Calculated properties

Compound & Symmetry & Case & lab value & Functional & Remark & Result \\
\hline
ZrSnS$_2$Se$_2$ & Cm, monoclinic & two-dimensional structure, thickness of 2 layers & - & rev-vdW-DF2 & doubtful & electron work function 6.2 eV \\
HfZrGe2O8 & I-4 & - & - & r²SCAN & doubtful: it includes the strain energy of another functional's geometry & enthalpy of formation -2.9 eV per atom \\
ordered CsK$_{0.5}$Rb$_{0.5}$S$_3$ & Cm, monoclinic & (010) slab, 11.4 Å slab & - & vdW-DF-cx & doubtful: it includes the strain energy of another functional's geometry & surface energy 0.4 J/m² \\
In$_2$GaN$_3$ & P3m1, trigonal & point defect Va$_\text{N}^{0}$ (site 5 of 6), relative to the pure elements, supercell of 36 atoms & - & PET-OMat-S (machine-learned potential) & - & formation energy 0.9 eV \\
ordered Ge$_{0.5}$Si$_{0.5}$O$_2$ & I4$_1$md, tetragonal & - & - & r²SCAN & - & electron effective mass m* 0.36 mₑ \\
FeS & P4/nmm, tetragonal & two-dimensional structure, 1-layer-thick film & - & PBE+D3(BJ) & - & electron work function 4.8 eV \\
FeOCl & Pmmn, orthorhombic & two-dimensional structure, thickness of 3 layers & - & r²SCAN & not the ground state & ionization energy 6.9 eV \\
CuMgS$_2$ & C2/m, monoclinic & (100) slab, 13.3 Å slab & - & RPBE & - & electron work function 5.1 eV \\
WO3 & Pm-3m & - & WO3 (P21/c): bulk modulus 27 GPa & GGA-PBEsol & - & B$_0$ 247 GPa \\
RuNiGe$_2$ & P2$_1$, monoclinic & - & - & GGA-PBE & - & B$_0$ 148 GPa \\
C40 CrSi$_2$ & - & point defect Nb$_\text{Cr}$, 1 in every 9 substituted & - & SevenNet-l3i5 (machine-learned potential) & - & substitution energy 0.4 eV \\
thorite (ThSiO$_4$) & - & (110) slab, 12.6 Å slab & - & LDA & doubtful: it includes the strain energy of another functional's geometry & surface energy 1.4 J/m² \\
ordered Hf$_{0.5}$Zr$_{0.5}$O$_2$ & I$\bar{4}$m2, tetragonal & - & - & MACE-MPA-0 (machine-learned potential) & - & volume 15 Å³/atom \\
Ti$_3$WC$_2$ & Ima2, orthorhombic & point defect Va$_\text{Ti}^{0}$ (site 2 of 2), simulation box of 24 atoms & - & r²SCAN & - & N(E) within ~0.4 eV of E$_F$ 0.539 states/eV per atom \\
laurionite-type HPbOBr & - & (100) slab, 10.9 Å slab & - & LDA & - & calculated E$_g$ (direct) 2.818 eV \\
Hf5Nb3N8 & P2/m & - & - & GGA-PBE & - & N(E) within ~0.4 eV of E$_F$ 0.299 states/eV per atom \\
FeCo$_2$NiB$_2$ & Cm, monoclinic & - & - & LDA & - & N(E) within ~0.4 eV of E$_F$ 0.967 states/eV per atom; electron spin polarization in an energy window around E$_F$ -47.90 %; maximum local spin moment 2.112 μB \\
PtNiSi$_2$ & Pmc2$_1$, orthorhombic & (010) slab, 5.8 Å slab & - & GGA-PBEsol & - & mean nearest-neighbour (NN) spacing 2.301 angstrom; geometric slab thickness excluding atomic radii 4.504 angstrom; min. internuclear distance 2.273 angstrom \\
ordered Ge$_{2.5}$Sn$_{0.5}$N$_4$ & Pm, monoclinic & point defect Va$_\text{N}^{0}$ (site 5 of 8), relative to the pure elements, supercell of 28 atoms & - & r²SCAN & - & formation energy 1.3 eV \\
LiAlO2 & P41212 & (001) surface, 4.7 Å film & - & rigid-ion Morse (force field) & - & surface energy 2.0 J/m² \\
ordered Ga$_{0.75}$Al$_{0.25}$P$_{0.5}$As$_{0.5}$ & Pmm2, orthorhombic & point defect Cd$_\text{Ga}$ (site 1 of 3), with 8.33% cadmium & - & LDA & doubtful & total spin moment per cell 0.003 μB; maximum local spin moment 0.000 μB \\
VSSe & P6$_3$mc, hexagonal & - & - & PBE+D3(BJ) & - & lattice constant a 3.208 angstrom; c-axis lattice parameter 11.82 angstrom \\
α-quartz SiO$_2$ & - & (0001) slab, 12.7 Å slab & SiO2 (quartz, P3121): mean surface energy 0.78 J/m² (powder) & GGA-PBEsol & - & surface energy 2.4 J/m² \\
TiO$_2$-II & Pbcn, orthorhombic & (100) slab, 9.1 Å slab & TiO2 (phase not stated): ionisation energy 7.3 eV & GGA-PBEsol & - & ionization energy 7.8 eV \\